Computed values

Q: What does PBEsol ΔSCF on r2SCAN geometries give for an oxygen vacancy (VO) in hafnon (hafnium silicate) (charge 0, atom: Si with 3 O at 1.68 Å, 1.4 Å from the defect) (remark: such values missed their lab check; the frozen core may make Si's shifts 10 to 20% too large)?
A: The E$_B$(Si 2p) − E$_B$(Si 2p, perfect crystal) is -1.04 eV.

Task: estimate the r2SCAN+rVV10 result for an O atom (bonded to N and Si of the surface) of reacted atomic O (turned into H2NO (with NH2 from the slab, on Si)) on β-Si$_3$N$_4$(0001) surface with 6.0 NH$_2$ and 6.0 NH groups per nm² (adsorbed at an areal density of 0.67/nm²) (remark: other products may be lower).
Answer: adsorbate–substrate bond distance d(O–N) 1.44 Å, adsorbate–substrate bond distance d(O–Si) 1.67 Å and height along the surface normal, measured from the adsorbate-free slab's topmost heavy atom 0.0 Å

Q: What does rev-vdW-DF2 give for Al(Me-amd)I2 surface species on Al/Co-terminated CoAl(110) (Me-amd: N,N'-dimethylacetamidinate) (remark: an adsorbate has partly split)?
A: The intramolecular Al–C bond length of the adsorbed species is 2.35 Å, the C–C bond length in the adsorbate is 1.49 Å and the intramolecular Al–I bond length of the adsorbed species is 3.10 Å.

Q: What does DFT-r2SCAN give for 1/2[1$\bar{1}$1](110) slip in cubic Ta (tantalum) in Im$\bar{3}$m, cubic (2% biaxial tensile strain in the plane)?
A: The slip vector magnitude is 2.920 Å.

Q: What does ωB97X-D3(BJ) give for gaseous Ru(C2Me2)(CO)4⁺ (doublet, cation of: (2-butyne)tetracarbonylruthenium)?
A: The zero-point energy is 3.312 eV.

Q: What does harmonic transition-state theory on optB88-vdW//rev-vdW-DF2 give for the reaction CHCH2CHC* → CCH2CHC* + H* on Rh(211) (remark: the same calculation in rev-vdW-DF2 missed its lab check on barriers)?
A: The log10(k$_1$/s⁻¹), forward step, T = 200 °C is 8.0, the log10(k$_1$/s⁻¹), forward step, T = 300 °C is 9.0, the log10(k$_1$/s⁻¹), forward step, T = 400 °C is 9.6 and the log10 of the backward rate constant in site⁻¹ s⁻¹ at 300 °C and unit coverages is 5.4.

Task: estimate the DFT-HSE06 result for nickel substituting for aluminum (NiAl) in AlN (aluminum nitride) (total magnetic moment 2 μB for q = -1 and 1 μB for q = -2).
Answer: (−/2−) level relative to the valence band maximum 4.77 eV and (−/2−) level's depth below the conduction band minimum 0.83 eV

Q: What does RPBE//rev-vdW-DF2 give for the CH$_3$C(C)OH_ads → CH$_3$C(C)O_ads + H_ads step on the Ru/Si-terminated surface of CsCl-type RuSi(110)?
A: The transition-state energy relative to the adsorbed reactant is 0.58 eV.

Q: What does RPBE//r2SCAN+rVV10 give for the reaction O-H* + TiCl4 → O-TiCl3* + HCl (first ligand exchange) on hydroxylated (010) surface of β-Ga$_2$O$_3$ with terminal and bridging OH densities of 5.8 and 5.8 nm⁻², respectively (lateral cell area of 1.37 nm²) (remark: r2SCAN+rVV10 missed its lab check on barriers; other bonds change too)?
A: The E$_a$ (relative to an intermediate) is 0.58 eV, the saddle-point energy relative to the separated reactants is 0.34 eV, the reverse reaction barrier measured from an intermediate is 0.63 eV and the overall activation energy, largest rise from any state to a later one, with desorption included is 0.58 eV.

Q: What does HSE06-D3//r2SCAN+rVV10 give for AlHMe2 adsorbed on hydroxylated monoclinic HfO2(-111), with 2.3 terminal OH and 2.3 bridging OH per nm² (coverage 0.76 per nm², intact) (remark: not checked against measurements; counts from the monomer, though the vapour can be largely dimers; a bond of the surface opens)?
A: The E$_{ads}$ (negative for stable adsorption) is -2.84 eV.

Q: What does r2SCAN-D4//ωB97X-D3(BJ) give for the gas-phase dissociative electron attachment e⁻ + Si(vinyl)F3 → Si(vinyl)F2 + F⁻ (remark: not checked against measurements)?
A: The thermochemical reaction threshold ΔE(0 K) is 3.55 eV.

Task: estimate the r2SCAN-D4//ωB97X-D3(BJ) result for the gas-phase dissociative ionization e⁻ + Si(NMe2)2(OMe) → Si(NMe2)2⁺ + OCH3 + 2 e⁻ (remark: not checked against measurements).
Answer: thermochemical reaction threshold ΔE(0 K) 10.18 eV

Q: What does LAK on r2SCAN geometries give for an O atom (bonded to 2 Ga and 1 Zn; 3.09 Å from the defect) at an O vacancy (charge +2; the missing O was bonded to 1 In and 3 Ga; nearest metals Ga at 2.2 Å, In at 2.3 Å, Ga at 2.5 Å, Ga at 2.6 Å and Ga at 3.0 Å) in amorphous In-Ga-Zn oxide (In:Ga:Zn = 1:3:2) (remark: such values missed their lab check; a learned potential made the glass)?
A: The ¹⁷O quadrupolar coupling constant C_Q is 5.30 MHz.

Q: What does rev-vdW-DF2 give for the reaction Ru(EtCp)* + O* → Ru(cyclo[C(CHCH3)CHCHCHCH])* + OH* on Ru(0001) (remark: this method puts whole depositions too far uphill)?
A: The reaction energy with each species adsorbed separately is 0.57 eV.

Task: estimate the HSE06 on r2SCAN geometries result for Ga-site Mn at the (111) ISF in cubic GaSb (gallium antimonide) in F$\bar{4}$3m, cubic (net charge -1 e) (remark: not checked against measurements).
Answer: dopant segregation energy at the site closest to the fault plane, taken from the side of the polar fault with the lower dopant energy, negative values meaning segregation is favored -0.018 eV

Q: What does HISS give for interstitial H in amorphous In-Ga oxide (In:Ga = 1:5) (Fermi level at the conduction band minimum, against ½H2) (remark: a learned potential made the glass; not checked against measurements; some of its traps are shallow in r2SCAN, and may ionise in a larger cell)?
A: The site-to-site standard deviation of the formation energy in charge state -1 is 0.34 eV.

Q: What does RPBE + defect scattering theory give for Cl on Al's site in Al3Li in Pm-3m (remark: not checked against measurements)?
A: The dρ_0/dc (c → 0) is 11.9 μΩ cm per at.%.

Q: What does HSE06 on r2SCAN geometries give for an extra Sb atom in amorphous Si2N2O (charge 0, mean over cells) (remark: not checked against measurements; a learned potential made the glass; the guest binds to a flaw of the glass in some cells)?
A: The E$_m$ for migration 10 Å away from the lowest-energy site is 3.77 eV.

Task: estimate the r2SCAN-D4//ωB97X-D3(BJ) result for the gas-phase dissociative electron attachment e⁻ + InEtCl2 → InEtCl⁻ + Cl (remark: not checked against measurements).
Answer: thermochemical reaction threshold ΔE(0 K) 1.92 eV

Task: estimate the HSE06 on r2SCAN geometries result for an O atom (bonded to 1 Ga and 3 Zn; 3.68 Å from the defect) at an O vacancy holding two H (charge 0; as two H on metals; the missing O was bonded to 2 In and 1 Zn; nearest metals In at 2.0 Å, In at 2.1 Å, Zn at 2.2 Å, Ga at 2.9 Å and Zn at 3.3 Å) in amorphous InGaZnO$_4$ quenched at 3 K/ps (remark: such values missed their lab check; a learned potential made the glass; the sign means little, as η is near 1).
Answer: ¹⁷O quadrupolar coupling constant C_Q -3.27 MHz

Task: estimate the transition-state theory with Eckart tunneling on PW6B95-D3(BJ)//ωB97X-D3(BJ) result for the gas-phase addition of H$_2$ to RuOF$_4$ to form RuH(OH)F$_4$ (remark: not checked against measurements; spin-contaminated; needs a change of spin, so may be far slower; may be far slower at low pressure; a path in another spin may be far faster).
Answer: log10 of the high-pressure-limit rate constant (cm³ molecule⁻¹ s⁻¹) for the singlet pathway at 100 °C -39.4, log10 of the high-pressure-limit rate constant (cm³ molecule⁻¹ s⁻¹) for the singlet pathway at 200 °C -33.9, log10 of the high-pressure-limit rate constant (cm³ molecule⁻¹ s⁻¹) for the singlet pathway at 300 °C -30.1 and log10 of the high-pressure-limit rate constant (cm³ molecule⁻¹ s⁻¹) for the singlet pathway at 400 °C -27.4

Task: estimate the LDA on r2SCAN geometries result for the inversion boundary (IDB* model) with (10$\bar{1}$0) boundary plane in hexagonal GaAs (gallium arsenide) in P6$_3$mc, hexagonal (remark: not checked against measurements).
Answer: planar fault energy 216 mJ/m²

Task: estimate the PBE0-D3(BJ)//ωB97X-D3(BJ) result for the gas-phase ion-pair formation e⁻ + Mo(O)Et → MoEt⁺ (rearranged) + O⁻ + e⁻ (remark: not checked against measurements).
Answer: thermochemical reaction threshold ΔE(0 K) 11.14 eV

Q: What does rev-vdW-DF2 give for an ordered monolayer of the phosphonic acid C8H19O3P (R-PO(OH)2 → RPO3H* + ½ H2, R = octyl) on bare Ag(111) (3.97 molecules per nm², 2 per cell) (remark: this kind of calculation missed its lab check)?
A: The monolayer thickness (top atom of the uncoated surface to top atom of the molecules, excluding H) is 10.3 Å.